First-principles data

1. Y3AsS3 (Cm, monoclinic), in the In3AsS3 lattice: r²SCAN effective mass of electrons 2.27 m₀
2. SrCu3 (R-3m, rhombohedral): v2-sregTM density of states within about 0.2 eV of the Fermi energy 0.390 states/eV per atom, Fermi velocity averaged over the Fermi surface 6.332 10⁵ m/s
3. Ta3W4 (R3m): GGA-PBEsol V/N 16 Å³/atom
4. Sc2Ti6N (Fm-3m, cubic), uniaxial [001] strain of -1.5%: r²SCAN density of states within about 0.2 eV of the Fermi energy 1.196 states/eV per atom, strain energy per atom 0.526 meV/atom, uniaxial tensile stress (negative in compression) -0.653 GPa
5. TaNi7 (Fm-3m), +3% uniaxial strain along [110], other dimensions held: GGA-PBEsol density of states within about 0.2 eV of the Fermi energy 1.292 states/eV per atom, strain energy per atom 10.75 meV/atom, uniaxial tensile stress (negative in compression) 9.989 GPa
6. Fe4CoSn2 (R-3m, rhombohedral): GGA-PBEsol V/N 13 Å³/atom
7. NpBr3 (P63/m, hexagonal), under biaxial strain of +2.4% in the (0001) plane, other dimensions fixed: HSE calculated band-gap energy 3.4 eV
8. K4InBrCl4 (Cm, monoclinic), (001)-plane biaxial strain: +1.2%: HSE calculated band-gap energy 4.1 eV